r2SCAN+rVV10 gives the band of the antisymmetric P-H stretch of PH2 bonded to Si (one mode per cell) at the reacting site after the step PH3(g) → PH2* + H* (at an adatom and the nearest rest atom (bare Si and bare Si)) on clean Si(111)-2×2 with adatoms (1.5 nm² cell) (remark: not checked against measurements; this method's intensities are noisy on Si and Ge, and weak ones by twofold or more; the product may have lower forms) a per-cell infrared absorption intensity for light polarized normal to the surface of 0.0 km/mol.